Q: What does HSE06 ΔSCF on r²SCAN+rVV10 geometries give for a Ta atom (bonded to 5 N, and to O of the surface) of intact adsorbed Ta(NMe2)5 on amorphous Al$_{2}$O$_{3}$ bearing 7.2 OH groups per square nanometer (coverage 0.45 per nm²) (remark: its lab check passed, but had no case like this; one small patch, and a learned potential made the glass; the surface is metastable, as it has a lower form; partly dissociated, with a bond stretched by over 18%; its calibration, in a metal, may not carry over; at best metastable, as a reacted form is lower; a bond of the surface opens; less sure for a transition metal in a compound)?
A: The core-level Ta 4f7/2 binding energy (from the vacuum level of the adsorbate-free surface, calibrated to one measured line) is 29.43 eV.

Task: estimate the RPBE on r²SCAN geometries result for Sb migration by the vacancy mechanism in NiAl (Pm-3m) (starting from Sb on Ni's site and a vacancy of Ni, whose lowest pair has Sb moved to Al's site) (remark: not checked against measurements; may not be converged with the cell's size; the host rearranges differently round the pair and the lone vacancy).
Answer: solute-vacancy binding energy (positive if they attract) 0.56 eV

Task: estimate the r²SCAN+rVV10 result for a gain peak (mostly the rock of CH3 bonded to N; the 3rd highest in wavenumber of 3 such) in the infrared difference spectrum (after less before, reacting groups only, field normal to the surface, 20 cm-1 line width) of the step C-H* + Hf(NMe2)4 → C-Hf(NMe2)3* + HNMe2 on diamond (111) slab with every top-layer C capped by a single H (0.9 nm² cell) (remark: the product may have lower forms).
Answer: harmonic wavenumber 1076 cm-1

Q: What does HSE06 give for near-interfacial O_i defect in an a-HfO$_{2}$/a-In$_{3}$GaZn$_{2}$O$_{8}$ stack (5.1 Å into the amorphous HfO2 from interface 1, bonded to 3 Hf + 1 O at charge +2, bonded to 3 Hf at charge -2) (remark: one site in one model; one charge is only metastable; the glass itself may hold the carrier; the defect moves or rebonds away from this site; this method missed its lab check; includes rebonding)?
A: The mass-weighted displacement ΔQ between the charge states (+2/0) is 10.4 amu^½ Å.

Q: What does PBEsol (partly with r²SCAN force constants) + T-matrix and Boltzmann transport give for the Re$_\text{C}$ defect in 3C-SiC (F$\bar{4}$3m) (charge +1, 2 unpaired electrons, Re relaxed off the site, no free-carrier scattering, 1e20 defects/cm³) (remark: the same calculation in r2SCAN missed its lab check on dopants that give free carriers; the defect's scattering is probably a little low; leaves out scattering by the defect's spin or reorientation; from a small supercell, whose images affect the defect strongly)?
A: The lattice thermal conductivity at 200 K is 147 W/(m K), the lattice thermal conductivity at 400 K is 105 W/(m K) and the lattice thermal conductivity at 600 K is 82.5 W/(m K).

Task: estimate the HSE06 on r²SCAN geometries result for an O atom (bonded to 1 In and 2 Ga at 1.82 to 2.06 Å) in amorphous In-Ga oxide (In:Ga = 2:1) (defect-free, quenched sample 6) (remark: such values missed their lab check; a learned potential made the glass).
Answer: quadrupole coupling C_Q of ¹⁷O 5.20 MHz

Task: estimate the r²SCAN+rVV10 result for a shorted FeCAP made of (001)-oriented Pca21 Hf$_{0.5}$Zr$_{0.5}$O$_{2}$ and W(110) electrodes (8 cation planes thick, ordered alloy, bcc W strained to fit the film, abrupt single-domain model, polarization counted from cubic fluorite, with Sc in place of all the outermost cations and 1/2 O removed for each outermost cation at its top interface, polarized toward the top interface) (remark: not checked against measurements; the film became distorted at an interface).
Answer: out-of-plane polarization in the film's middle as a share of the bulk's 87 %

Task: estimate the ωB97X-D3(BJ) result for gaseous CrCp(OH) (name: (cyclopentadienyl)(hydroxo)chromium).
Answer: zero-point energy 2.618 eV

Q: What does RPBE at r²SCAN's lattice give for Si$_\text{Ga}$–H$_\text{i}$ in zinc-blende GaP (F$\bar{4}$3m) (charge 0, C3v symmetry)?
A: The bond length Si-H (at the defect, 64-site cell, one k-point) is 1.549 Å.

Task: estimate the r²SCAN+rVV10//rev-vdW-DF2 result for the decomposition of chemisorbed or physisorbed CH$_{3}$C(C)C(C)CH$_{2}$ to surface-bound CH$_{2}$C(C)C(C)CH$_{2}$ and H on Al/Ru-terminated RuAl(110) (remark: not checked against measurements; the slab's lower magnetic state isn't used).
Answer: reaction energy (each species adsorbed separately) -0.29 eV

Q: What does transition-state theory with Eckart tunneling on CCSD(T)//ωB97X-D3(BJ) give for the gas-phase abstraction pathway from SnCl$_{4}$ + SiCl$_{3}$ to SnCl$_{3}$ + SiCl$_{4}$ (remark: this method's rates of abstraction were about tenfold off measurements; its basis overbinds saddles with such heavy atoms, so the barrier is probably too low)?
A: The log10 of the rate constant in cm³ molecule⁻¹ s⁻¹ (100 °C, high-pressure limit) is -16.1, the log10 of the rate constant in cm³ molecule⁻¹ s⁻¹ (200 °C, high-pressure limit) is -15.6, the log10 of the rate constant in cm³ molecule⁻¹ s⁻¹ (300 °C, high-pressure limit) is -15.3 and the log10 of the rate constant in cm³ molecule⁻¹ s⁻¹ (400 °C, high-pressure limit) is -15.1.

Task: estimate the r2SCAN result for interstitial H next to interstitial H in beta-Si3N4 (P63/m) (net spin 0 μB at charge +2 and 1 μB at charge +1) (remark: one charge is never the lowest (negative U); the pair isn't bound at some charges; one vibration describes it poorly; such values missed their lab check).
Answer: Huang Rhys factor (charge +2, from the geometry of charge +1) 30, effective phonon energy (charge +2, along the +2/+1 configuration coordinate) 134 meV and effective phonon energy (charge +1, along the +2/+1 configuration coordinate) 76 meV